First-principles data

Ga$_2$Cu$_6$Cd$_3$Mg (space group P3m1, No. 156); r²SCAN+D4; D(E) averaged from about 0.4 eV below to about 0.4 eV above E$_F$ 0.195 states/eV per atom
ScPd7P2 (space group I4/mmm), neutral P-on-Pd antisite (11-fold site), 30-atom cell; r²SCAN+rVV10; D(E) averaged from about 0.4 eV below to about 0.4 eV above E$_F$ 0.400 states/eV per atom
PdSrP (space group P6$_3$/mmc, No. 194); vdW-DF3-opt1 (remark: doubtful); D(E) averaged from about 0.4 eV below to about 0.4 eV above E$_F$ 0.553 states/eV per atom
InAgYCa (space group F$\bar{4}$3m, No. 216), neutral silver-site vacancy (VAg), 32-atom cell; SCAN+rVV10; D(E) averaged from about 0.4 eV below to about 0.4 eV above E$_F$ 0.534 states/eV per atom
SnGeSi$_3$ (space group C2/m, No. 12), neutral tin-site vacancy (VSn), 30-atom cell; AM05; D(E) averaged from about 0.4 eV below to about 0.4 eV above E$_F$ 0.193 states/eV per atom
Al$_8$AgCuIr$_2$Sc$_4$ (space group Cm, No. 8); LDA; D(E) averaged from about 0.4 eV below to about 0.4 eV above E$_F$ 0.461 states/eV per atom
Ga$_2$AgNb (space group P4/mmm, No. 123); SOGGA; D(E) averaged from about 0.4 eV below to about 0.4 eV above E$_F$ 0.334 states/eV per atom
InZn$_7$Sr$_2$ (space group P$\bar{4}$m2, No. 115), neutral zinc-site vacancy (VZn) (site 1 of 5), 30-atom cell; HSE06; D(E) averaged from about 0.4 eV below to about 0.4 eV above E$_F$ 0.412 states/eV per atom